Simulation summary

Q: What does r2SCAN + T-matrix and Boltzmann transport give for a substitutional Sb impurity at the C site in 4H-SiC (polytype 4H, site C_h, q = +1, carrier scattering excluded, direction-averaged) (remark: this method missed its lab check on dopants that give free carriers; the defect's scattering is probably a little low; rough, as it's largely extrapolated to long waves)?
A: The lattice thermal conductivity at 300 K for a defect concentration of 1 × 10²¹ cm⁻³ is 48.0 W/mK.